Crystal & Symmetry & Case & Theory & Remark & Result & expt. \\
\hline
K4Cd2CS2 & P4/mmm & at 1.5 GPa & r²SCAN+D4 & - & average DOS within approximately ±0.2 eV of the Fermi level 0.455 states/eV per atom & - \\
4H-SiC & - & +4.5% biaxial strain parallel to (0001) & GW (G₀W₀@PBEsol) & - & calculated band gap 2.60 eV & unstrained SiC (4H, P63mc): band gap = 3.26 eV (300 K) \\
InBiFe2O6 & R3, No. 146 & - & CHGNet 0.3.0 (machine-learned potential) & - & minimum optical phonon frequency ω_min at the Γ point (imaginary modes negative) 100.2 1/cm & - \\
Ni5CoSi2Ge & Amm2 & on the lattice of Pd5CoSi2Ge & PBEsol & - & mean nearest-neighbour distance 2.377 Å; mean first-shell distance ⟨R⟩ for the Ni site 2.693 Å & - \\
Hf3Nb4C3N4 & Cm, No. 8 & [010] axis strained uniaxially by -0.5% & PBEsol & - & atomic volume 11.1 Å³/atom & - \\
Hf2TiVO8 & Cm, No. 8 & [001] axis strained uniaxially by -0.75% & PBEsol & doubtful & hole effective mass mh* harmonically averaged over directions 5.971 m0 & - \\
V4CN3 & Pmmm, No. 47 & - & GFN1-xTB (tight binding) & - & atomic volume 8.4 Å³/atom & - \\
tetragonal GeO2 & - & uniaxial [001] strain of +1.5%, laterally clamped & LDA & - & strain energy 3.412 meV per atom; uniaxial normal stress (compression negative) 7.915 GPa & - \\
PtCoSi4 & R-3m & - & PW91 & - & average DOS within approximately ±0.2 eV of the Fermi level 0.200 states/eV per atom & - \\
AgAuCrO4 & Pnma & - & PBE+U & - & magnetic moment per atom 0.00 μ_B/atom & - \\
Ce2Cl3Br3 & Pm, No. 6 & [010] axis strained uniaxially by -3.6% & PET-OMat-S (machine-learned potential) & - & atomic volume 29.5 Å³/atom & - \\
HgGeBi2 & P3m1, No. 156 & - & PBEsol & - & ΔHf 0.27 eV per atom & - \\
Pt10Zn3Sn3 & Amm2 & -2.4% biaxial strain in the (100) plane & PBEsol & - & cell parameter a 8.327 Å; unit-cell edge length b 7.499 Å; unit-cell edge length c 7.887 Å; mass density 16.88 g/cc; mean nearest-neighbour distance 2.662 Å; minimum distance from Zn to its nearest neighbors 2.618 Å & - \\
CdI2 & - & isolated sheet & PBE & without LO-TO splitting & maximum zone-center phonon frequency (no LO-TO splitting) 138 1/cm & - \\
InGaZnO4 & R3m, No. 160 & -0.75% biaxial strain parallel to (0001) & PBE & - & cell parameter a 3.331 Å; unit-cell edge length c 26.29 Å; mass density 6.190 g/cc; mean nearest-neighbour distance 2.005 Å; minimum distance from O to its nearest neighbors 1.923 Å; longest O–neighbour distance in the first coordination sphere 2.212 Å & InGaZnO4 (R-3m): density = 6.1 g/cm³ (single crystal, epitaxial film, X-ray reflectivity) \\
Rb2HI & P4/mmm, No. 123 & under an applied pressure of 1 GPa & PBEsol & - & cell parameter a 3.954 Å; unit-cell edge length c 7.957 Å; mass density 3.989 g/cc; mean nearest-neighbour distance 3.362 Å; ⟨d⟩ from the Rb site to its 9 NNs 3.439 Å & - \\
ScTaO4 & Pc, No. 7 & -1% biaxial strain parallel to (010) & PBEsol & - & strain energy 1.791 meV per atom; average of the two in-plane principal stresses (tension taken as positive) -2.538 GPa & - \\
KNi2PBr & I4mm, No. 107 & under an applied pressure of 2 GPa & PBE & - & average DOS within approximately ±0.2 eV of the Fermi level 0.691 states/eV per atom & - \\
TiSiTe2 & Pmm2 & - & r2SCAN & doubtful: it includes the strain energy of another functional's geometry & ΔHf -0.23 eV per atom & - \\
Sc2InGa2N5 & R-3m, No. 166 & +2.25% biaxial strain parallel to (0001) & PBE & - & strain component in the direction normal to (0001) -0.954 % & - \\
Mn2PCl & Cm, No. 8 & - & r2SCAN & - & magnetic moment per atom 0.00 μ_B/atom & - \\
InAlAsSb & Pmm2, No. 25 & -0.75% biaxial strain parallel to (100) & PBE & - & atomic volume 29.4 Å³/atom & - \\
YNbCoAu & Amm2, No. 38 & - & r2SCAN & - & cell parameter a 3.992 Å; unit-cell edge length b 3.374 Å; unit-cell edge length c 11.16 Å; mass density 9.672 g/cc; mean nearest-neighbour distance 2.655 Å; minimum distance from Y to its nearest neighbors 2.627 Å & - \\
Hg3Zn5Te8 & P3m1, No. 156 & - & Stillinger-Weber (force field) & - & G_VRH 17.89 GPa; VRH Young's modulus 47.84 GPa; stiffness matrix element C11 78.98 GPa; stiffness matrix element C12 38.93 GPa; stiffness matrix element C13 33.48 GPa; stiffness matrix element C33 71.98 GPa & - \\